Simulation summary

formula	system	functional	result
bare Cu(100) surface	ordered monolayer of the phosphonic acid C12H11O3P (R-PO(OH)2 → RPO3H* + ½ H2, R = biphenyl-4-yl), 4.51 molecules per nm², 2 per cell	rev-vdW-DF2	mean number of bonds to the surface 3 per molecule; mean bond length from the molecule's O to the surface's Cu 2.13 Å
bare Ru(0001) surface	ordered monolayer of the thiol C7H8S (R-SH → RS* + ½ H2, R = benzyl), 4.54 molecules per nm², 2 per cell	rev-vdW-DF2	mean number of bonds to the surface 3 per molecule; mean bond length from the molecule's S to the surface's Ru 2.45 Å